Calculated properties

| crystal | space group | case | theory | remark | result | observed |
|---|---|---|---|---|---|---|
| HfZr<sub>2</sub>SnSe<sub>8</sub> (hafnium zirconium tin selenide) | C2/m, #12 | atomically thin sheet, 2 ML | PBE+D3(BJ) | - | WF 5.63 eV | - |
| Co<sub>2</sub>Al<sub>3</sub> intermetallic | C2/m, #12 | (100) surface, 3.7 Å thick film | DFT-PBEsol | - | DOS within ~0.2 eV of E<sub>F</sub> 0.630 states/eV per atom | - |
| ordered CsK<sub>0.5</sub>Rb<sub>0.5</sub>S<sub>3</sub> | Cm, #8 | (010) surface, 11.4 Å thick film | DFT-PBEsol | - | specific surface energy 0.24 J m⁻² | - |
| cubic rhenium(VI) oxide | - | neutral interstitial C (C<sub>i</sub>), 32-atom supercell | DFT-PBEsol | doubtful | DOS within ~0.4 eV of E<sub>F</sub> 0.272 states/eV per atom | - |
| Ge3Si3N8 | Cc | - | HSE06@PBE | - | calculated maximum gap around the Fermi energy 4.723 eV; calculated HOMO-LUMO gap 4.723 eV | - |
| LiCuHf<sub>2</sub>Se<sub>5</sub> (lithium copper hafnium selenide) | Cmcm, #63 | - | DFT-HSE06 | - | calculated E<sub>g</sub> 1.19 eV | - |
| TiNbAl6 | C2/m | neutral Al vacancy (next to 8 Al, 3 Nb and 1 Ti), 24-atom cell | DFT-r2SCAN | - | average outward displacement of the defect's nearest neighbors -0.037 angstrom; max. displacement of host atoms 0.131 angstrom | - |
| PdNiInSb | - | (100) film, about 7 Å thick (on the ordered crystal's own axes), with Ga for the outermost In | optB86b-vdW | - | WF 4.71 eV | - |
| AgBiMo2O8 | I-4 | neutral Cu interstitial, 24-atom cell | DFT-PBEsol | - | largest on-site spin moment 0.114 μ_B | - |
| MgSn<sub>2</sub>GeO<sub>4</sub> | - | atomically thin sheet | SCAN | - | formation enthalpy -1.56 eV atom⁻¹ | - |
| Cd<sub>3</sub>S<sub>2</sub>Se | P3m1, #156 | (11-20) surface, 4.3 Å thick film | HSE06@PBE | - | calculated direct band gap 2.866 eV | - |
| zinc blende gallium(III) nitride | - | (110) surface, 4.8 Å thick film | DFT-PBEsol | - | ionization energy 5.62 eV | GaN (P63mc): ionisation energy = 7.5 eV (p-type; sum of electron affinity and band gap) |
| ordered Cs<sub>0.25</sub>K<sub>0.75</sub> | Fm-3m, #225 | - | SCAN | - | DOS within ~0.4 eV of E<sub>F</sub> 0.837 states/eV per atom | - |
| ordered W<sub>0.25</sub>Mo<sub>0.75</sub>S<sub>2</sub> | Cm, #8 | - | PET-OMat-S+D3(BJ) (machine-learned potential) | - | mean atomic volume 17.5 Å3/atom | - |
| delta′-NbN | P63/mmc | (10-10) surface, 5.2 Å film | DFT (LDA) | - | DOS within ~0.2 eV of E<sub>F</sub> 0.763 states/eV per atom | - |
| Ta2NbGe6 | C222 | V substituting for Ta, 1 in 8 | DFT-PBEsol | doubtful: it includes the strain energy of another functional's geometry | substitutional energy 0.25 eV | - |